Computed values

Substitutional vanadium on the zirconium site in monoclinic ZrO₂ [P2₁/c] (charge -2, spin 3/2, about C1 symmetry, nucleus: Zr with 7 O at 2.03 to 2.28 Å, 3.14 Å from the atom with the most spin) was studied in r2SCAN on HSE06 geometries (remark: not checked against measurements), where its e²qQ/h (⁹¹Zr) equals -23.9 MHz.
interstitial H near the interface of pseudomorphic Al0.5Ga0.5N on GaN(0001) (5.1 Å into the GaN from interface 2, the N face, (000-1), of GaN against Al0.5Ga0.5N, bonded to 1 N at charge +1, bonded to 3 Ga at charge -1) was studied in HSE06 (remark: one site in one model; its depth differs with its charge; this method missed its lab check), where its defect effective U parameter centered on charge state 0 equals -1.82 eV.
Within DD-PBE0 on HSE06 geometries, substitutional boron on the silicon site next to substitutional phosphorus on the silicon site in sinoite (Si₂N₂O) (charge +1, spin 1/2, about C1 symmetry, nucleus: B with 1 O at 1.43 Å and 3 N at 1.54 to 1.66 Å, part of the defect, 1.66 Å from the atom with the most spin) (remark: not fully relaxed) is found to have a ¹¹B Fermi contact term A_iso of -16.6 MHz, a ¹¹B anisotropic hyperfine constant b (A∥ = a + 2b) of 2.11 MHz, an e²qQ/h for ¹¹B of -1.08 MHz and a Voronoi atomic spin population ρ of -0.012 electrons.
the reaction Mo((CH3)3CN)2(N(CH3)2)2* → Mo((CH3)3CN)(N(CH3)2)2* + (CH3)3CN* on Mo(110) precovered with 2.3 (CH3)3CN per nm² (1.75 nm² cell) was studied in rev-vdW-DF2 (remark: this method missed its lab check on clean surfaces' barriers), where its E_TS − E_IS, with the adsorbed reactant as initial state equals 0.97 eV.
Within HISS, a Ga dangling bond (backed by two As and one O) with added OH near the interface of Al2O3 on Ga-terminated GaAs(001) (0.7 Å into the GaAs from interface 1, the upper cation-terminated (001) face of GaAs against Al2O3) (remark: one site in one model; the site was built around H, so may be tight; a lower structure may be missing; the passivant also bonds to other atoms; its depth differs with its charge; not checked against measurements) is found to have a binding energy with respect to a gas-phase OH radical, positive when bound, with charge q = 0 before and after of 4.94 eV, a binding energy of OH (positive for bound) referenced to the free OH radical, E_F at the valence-band maximum of GaAs of 3.54 eV, an OH-radical binding energy, positive if bound, Fermi level at the gap center of GaAs of 4.35 eV and an E_b (positive = bound) vs. free OH radical, E_F = E_CBM of GaAs of 4.58 eV.
Within r2SCAN+rVV10, OH-terminated MgO(111) (initial bridging hydroxyl density 13.1 nm⁻²) with 1.1 OH/nm² exchanged for F (0.92 nm² cell) (remark: from a provisional projection) is found to have a back-bond strength as mean ICOHP before modification, Mg–O bonds that stay intact at surface Mg bonding to 1 added F of -1.42 eV and a mean ICOHP of remaining magnesium–oxygen back bonds after the modification at surface Mg attached to 1 added F of -1.43 eV.
Within HISS, substitutional calcium on the tin site in tetragonal rutile SnO₂ (net spin 2 μB at charge 0 and 1 μB at charge -1) (remark: such values missed their lab check) is found to have a vertical emission energy for radiative electron capture at charge state 0 of 1.05 eV, a vertical defect-to-conduction-band transition energy, initial charge -1 of 3.85 eV, a vertical emission energy for radiative hole capture at charge state -1 of 0.20 eV and a vertical excitation energy from the VBM to the defect level, initial charge state 0 of 3.00 eV.
Within r2SCAN molecular dynamics, the recoil ejection of F from the surface of fluorinated m-HfO₂(001), 7.6 F nm⁻² in bridging sites (kick 50° from the outward normal at a random open azimuth to the F atom, which has 2 F-Hf bonds to the surface and is outermost, 1.06 nm² cell at 0 K) (remark: not checked against measurements; a weaker kick sends it skimming sideways, and might free it in the end; from the kinematics of one elastic head-on hit from behind, so not a sputtering threshold) is found to have a lowest helium ion kinetic energy that can impart the threshold recoil of 23.6 eV, a lowest neon ion kinetic energy that can impart the threshold recoil of 13.6 eV, a lowest argon ion kinetic energy that can impart the threshold recoil of 15.5 eV, a lowest krypton ion kinetic energy that can impart the threshold recoil of 22.5 eV, a lowest xenon ion kinetic energy that can impart the threshold recoil of 30.7 eV and a threshold electron energy for knock-on ejection of 106 keV.
The tungsten interstitial in hexagonal GaN (charge +2, spin 1, about Cs symmetry, nucleus: Ga with 4 N at 1.90 to 2.00 Å, 2.84 Å from the atom with the most spin, mean of 2 alike) was studied in HSE06 (remark: the isotropic part lacks core polarization), where its smallest-magnitude principal value of the ⁶⁹Ga hyperfine tensor equals 27.7 MHz, its intermediate-magnitude principal value of the ⁶⁹Ga hyperfine tensor equals 28.1 MHz and its largest-magnitude principal value of the ⁶⁹Ga hyperfine tensor equals 33.7 MHz.
The etch step (*Si)2(*SiH)Si(NH2) + HCl(g) → (*Si)2SiCl(NH2) + *SiH2 (HCl breaking the Si-Si dimer bond) on silicon (100) surface in the 2×1 reconstruction with one hydrogen atom at each end of every dimer (1.18 nm² cell) was studied in transition-state theory on HSE06-D3(BJ)//r2SCAN+rVV10 with a ωB97M-V cluster correction (remark: r2SCAN+rVV10 missed its lab check on barriers; a higher saddle may lie on the way), where its common logarithm of the rate in s⁻¹ per empty site for crossing the barrier from the gas at 1 Torr and 25 °C equals -14.1, its common logarithm of the rate in s⁻¹ per empty site for crossing the barrier from the gas at 1 Torr and 250 °C equals -7.0 and its common logarithm of the rate in s⁻¹ per empty site for crossing the barrier from the gas at 1 Torr and 600 °C equals -3.0.
Within HSE06, interstitial O near the interfaces of the Hf₀.₅Zr₀.₅O₂/SiO₂ stack on Si(001) (3.2 Å into the amorphous Hf0.5Zr0.5O2 from interface 3, the second interface of SiO2 with Hf0.5Zr0.5O2, bonded to 1 Hf + 2 Zr at charge -2) (remark: one site in one model) is found to have a M_tot (spin) for charge state -2 of 0.00 μB, a minimum bond length at the O atom (O–Zr bond), charge state -2 of 2.028 angstrom and a net atomic charge on the O atom from IAO population analysis, charge state -2 of -0.82 e.
Pca2₁ HfO₂ with Ca on 6.25% and W on 6.25% of the cation sites (stress-free, one quasi-random Hf28Ca2W2O64 cell, uniform polarization reversal through the tetragonal structure) was studied in HSE06 on r2SCAN+rVV10 geometries, where its computed E_g (at the transition state) equals 4.16 eV.
Within binary-encounter-Bethe (BEB) theory on G0W0 levels//ωB97X-D3(BJ), gaseous SiH3O (name: siloxy radical) (remark: not checked against measurements) is found to have a total cross section for ionization by electron impact at 12 eV of 0.00561 Å², a total cross section for ionization by electron impact at 15 eV of 0.428 Å², a total cross section for ionization by electron impact at 20 eV of 1.73 Å², a total cross section for ionization by electron impact at 30 eV of 3.68 Å², a total cross section for ionization by electron impact at 50 eV of 5.25 Å² and a total cross section for ionization by electron impact at 70 eV of 5.60 Å².
the gas-phase formation of SiI₄ and HF from SiFI₃ and HI by protonolysis was studied in PW6B95-D3(BJ)//ωB97X-D3(BJ), where its heat of reaction ΔH at 298 K equals 53.1 kJ mol⁻¹.
non-centrosymmetric orthorhombic Pca21 ZrO₂ co-substituted with N on 1.56% of the anion positions and F on 1.56% of the anion positions (stress-free, Zr32O62NF cell, uniform polarization reversal with oxygen crossing the cation planes, through Pbcm) was studied in r2SCAN+rVV10 (remark: not checked against measurements), where its ferroelectric switching barrier equals 129.9 meV per formula unit, its E_reversed − E_initial (dopants fixed in place) equals 3.0 meV per formula unit and its P_sp (half the switching charge along c) equals 65.8 μC cm⁻².
Within rev-vdW-DF2, SiH₂CH₃(ads) on (Ni,Si)-terminated NiSi(111) (Si precoverage = 2.6 atoms/nm²) (1.16 nm² cell) is found to have a Bader charge on the adsorbate (net) of 0.19 e, a work function change upon adsorption, ΔΦ of -0.26 eV and a top harmonic vibrational frequency of the adsorbed species of 3021 1/cm.
An O atom (bonded to 4 In at 2.20 to 2.23 Å) in amorphous In-Ga oxide (In:Ga = 2:1) (defect-free, quenched sample 6) was studied in r2SCAN with semicore states (remark: such values missed their lab check; a learned potential made the glass; the sign means little, as η is near 1), where its ¹⁷O quadrupole coupling constant (C_Q) equals 3.30 MHz.
Within r2SCAN on HSE06 geometries, substitutional iron on the silicon site in zinc-blende SiC (3C polytype, charge 0, spin 2, about C3v symmetry, nucleus: C with 4 Si at 1.88 to 1.89 Å, 4.76 Å from the atom with the most spin, mean of 6 alike) (remark: may be spin-contaminated) is found to have a Voronoi atomic spin population ρ of 0.017 electrons.
Within HSE06, substitutional phosphorus on the oxygen site in β-Ga₂O₃ [C2/m] (on the O site with 3 Ga neighbours at a mean 1.91 Å, net spin 1 μB at charge 0 and 0 μB at charge -1) (remark: one charge is never the lowest (negative U)) is found to have a mass-weighted displacement ΔQ between charge states 0 and -1 of 3.19 amu^½ Å and a maximum ionic displacement between the 0 and -1 charge states of 0.25 angstrom.
Within transition-state theory on RPBE//r2SCAN+rVV10, the reaction SiHCl3 → SiHCl2* + Cl* (dissociative adsorption) on bare TiN(100) (1.16 nm² cell) (remark: r2SCAN+rVV10 missed its lab check on barriers) is found to have a base-10 logarithm of the rate constant (s⁻¹) at 100 °C, with the adsorbed state as the initial state of 10.6, a base-10 logarithm of the rate constant (s⁻¹) at 200 °C, with the adsorbed state as the initial state of 11.2 and a base-10 logarithm of the rate constant (s⁻¹) at 300 °C, with the adsorbed state as the initial state of 11.6.
the reaction AlH(Me-amd)* → AlH* + Me-amd* on Al/Cu-terminated η2-CuAl(001) (axes b < c < a) (Me-amd: N,N'-dimethylacetamidinate) was studied in optB88-vdW//rev-vdW-DF2 (remark: the same calculation in rev-vdW-DF2 missed its lab check), where its E_TS − E_IS, with the adsorbed reactant as initial state equals 0.84 eV.
Within HISS, an N dangling bond (backed by two Si) with added F near the interface of Si3N4 on the polar faces of GaN (1.8 Å into the amorphous Si3N4 from interface 2, the N face, (000-1), of GaN against Si3N4) (remark: one site in one model; a lower structure may be missing; the passivant doesn't stay bonded at the defect; the defect moves or rebonds away from this site; the same calculation in HSE06 missed its lab check) is found to have an energy of the -1/-2 transition level relative to the valence-band edge of GaN of 2.18 eV.
the reaction Co(tmeda)Cl2* → Co(tmeda)Cl* + Cl* on Co(0001) (tmeda: tetramethylethylenediamine) was studied in optB88-vdW//rev-vdW-DF2 (remark: this method puts whole depositions too far uphill; a bond is so stretched that an adsorbate may be little more than its pieces; a pose with a barely broken bond is lower), where its reaction energy at infinite separation of the adsorbed species equals -0.05 eV.
Within r2SCAN molecular dynamics, the recoil ejection of NH2 from the surface of NH₂/NH₃ (3:1) on AlN(0001), one ligand per top Al atom (kick along the outward normal to the group NH2 as a whole, which has 1 N-Al bond to the surface and whose N lies 0.57 Å below the highest atom, 1.00 nm² cell at 0 K, one trajectory after a recoil of 5.31 eV) is found to have a normal kinetic energy of NH₂ at 6.83 fs of 4.31 eV, a normal kinetic energy of NH₂ at 14.23 fs of 3.17 eV, a normal kinetic energy of NH₂ at 22.91 fs of 2.29 eV, a normal kinetic energy of NH₂ at 33.41 fs of 1.61 eV, a normal kinetic energy of NH₂ at 45.41 fs of 1.19 eV and a normal kinetic energy of NH₂ at 60.41 fs of 0.92 eV.